Calculated properties

formula  symmetry  system  theory  result
Hf$_{3}$TaSiGe  Aem2, no. 39  -  HISS  calculated bandgap 0.00 eV
Y4AgZn  P4/mmm  neutral Y-on-Zn antisite, 24-atom cell  DFT (PBEsol)  density of states N(E) averaged over approximately E$_{F}$ ± 0.4 eV 1.239 states/eV per atom
SrY$_{3}$In$_{2}$(110) surface  Pmc2$_{1}$, no. 26  14.0 Å thin film  optPBE-vdW  density of states N(E) averaged over approximately E$_{F}$ ± 0.2 eV 0.989 states/eV per atom
Ag$_{8}$Ge(100) surface  I4/mmm, no. 139  17.2 Å thin film  r2SCAN+SOC  vacuum work function 4.07 eV